AlHMe2 adsorbed on amorphous SiO2 with 4.1 OH per nm², coverage 0.69 per nm², reacted: split into AlC2H6 (on O) and H (on Si), 1 Al-H bond opened by HSE06-D3//r²SCAN+rVV10 (remark: the same calculation in r2SCAN+rVV10 missed its lab check; one small patch, and a learned potential made the glass; counts from the monomer, though the vapour can be largely dimers; the surface is metastable, as it has a lower form; other products may be lower) → E_ads for reactive adsorption from the gas phase (negative if exothermic) -2.17 eV
amorphous InGaZnO4 of low density (5.53 g/cm³), O atom (bonded to 2 In and 2 Ga; to 1 In and 2 Ga without the defect; 2.83 Å from the defect) at interstitial H (charge -1; as a hydroxyl; nearest metals Ga at 2.4 Å, Ga at 2.5 Å, Zn at 2.5 Å, Zn at 2.7 Å and In at 2.9 Å) by LAK on r²SCAN geometries (remark: such values missed their lab check; a learned potential made the glass; metals trap two of the electrons, and in HSE06 such forms are almost never as stable as charge +1; includes a lasting rearrangement of the glass; the sign means little, as η is near 1) → C_Q(¹⁷O) 2.38 MHz
gas-phase oxidative addition Rh(MeCp) + Si2H6 → Rh(MeCp)(SiH3)2 by r²SCAN-D4//ωB97X-D3(BJ) (remark: the same calculation in ωB97M-V missed its lab check on transition metals' reaction enthalpies) → 298 K reaction enthalpy -255.0 kJ/mol
adsorbate-free wurtzite ZnO(10-10), reaction Zn* + 2 HCl(g) + DME(g) → Zn vacancy holding 2 H + ZnCl2(DME)(g) (DME = 1,2-dimethoxyethane) at a top Zn atom (originally bonded to 3 O), periodic surface cell, 1.34 nm² in area by r²SCAN+rVV10 (remark: not checked against measurements) → total reaction energy per atom removed -2.33 eV
Hf(NMe2)4 adsorbed on Mo(110), with half a layer of O in threefold hollows (2×1), coverage 0.89 per nm², reacted: split into HfC6H18N3 (on Mo and O) and C2H6N (on Mo), 1 Hf-N bond opened by rev-vdW-DF2 (remark: not checked against measurements; other products may be lower) → E_ads for reactive adsorption from the gas phase (negative if exothermic) -3.28 eV
*HCN → *CH + *N on Ru(0001) predosed with fluorine to 7.9 atoms nm⁻², slab area 1.02 × 10⁻¹⁴ cm² per cell by harmonic transition-state theory on rev-vdW-DF2 (remark: this method missed its lab check on clean surfaces' barriers; the layer rearranges into a higher form than its reference, and a lower one may exist; the barrier may be too low, as DFT didn't follow the whole path; any barrier to entering the layer is left out) → log10 of the unblocked reaction probability per gas-surface encounter at 300 °C (no blocking by the layer) -0.8
baddeleyite-type HfO2, Sr dopant on a Hf site, net spin moment: 2 μB for charge +2, 1 μB for charge +1, metastable defect configuration for charge +1 by DFT-r2SCAN (remark: one charge would lose its carrier to a band; the host also self-traps holes; from an extrapolated curve; such barriers missed their lab check, and real ones can be far lower) → classical hole capture barrier at charge +1 from the configuration coordinate diagram 0.28 eV, non-radiative hole-capture barrier by Marcus theory, starting from charge state +1 0.28 eV
amorphous In-Ga-Zn-O (In:Ga:Zn = 1:3:6), Zn atom (bonded to 4 O; 3.75 Å from the defect) at an O vacancy (charge 0; the missing O was bonded to 1 In and 2 Zn; nearest metals Zn at 1.6 Å, Zn at 1.7 Å, In at 1.9 Å, Zn at 3.0 Å and Zn at 3.0 Å) by DFT-r2SCAN (remark: such values missed their lab check; a learned potential made the glass; the sign means little, as η is near 1) → C_Q (e²qQ/h) of ⁶⁷Zn -13.8 MHz, electric-field-gradient (EFG) asymmetry η 0.97
freestanding Al2O3 thin film with (100) surfaces and 6 cation layers derived from the bulk θ structure (C2/m), Miller indices referred to a 11.8 × 2.9 × 5.6 Å cell, under -2% biaxial strain, clean surfaces by PBEsol on r²SCAN+rVV10 geometries (remark: not checked against measurements) → E_surf (mean of both faces, relative to the equally strained crystal) 0.65 J/m^2, energy relative to the bulk α (corundum, R-3c) phase without strain 230.1 meV per cation, energy of the equally strained crystal that it was cut from relative to the bulk α (corundum, R-3c) phase without strain 124.0 meV per cation, magnitude of the vacuum-level offset between the two faces 0.00 eV
gas-phase reaction BH2Me → BH2 + Me by ωB97M-V//PBE0-D3(BJ) (remark: not checked against measurements) → bond dissociation enthalpy at 298 K 450.5 kJ/mol, reaction Gibbs energy, Δ_rG, at T = 298 K and p = 1 bar 408 kJ/mol, reaction Gibbs energy, Δ_rG, at T = 500 K and p = 1 bar 379 kJ/mol, reaction Gibbs energy, Δ_rG, at T = 700 K and p = 1 bar 349 kJ/mol
the gas-phase ligand exchange IrF6 + TiCl4 → IrClF5 + TiCl3F by r²SCAN-D4//ωB97X-D3(BJ) (remark: not checked against measurements; strong spin-orbit coupling is left out) → 298 K reaction enthalpy -58.6 kJ/mol